First-principles data

DFT-r2SCAN run on Mn₂Ge₃O₈(1 0 0) surface (No. 12) finished: surface energy = 0.80 J/m²
DFT-r2SCAN run on YAuTe2 (Cm), (010) surface finished: surface energy = 0.53 J/m²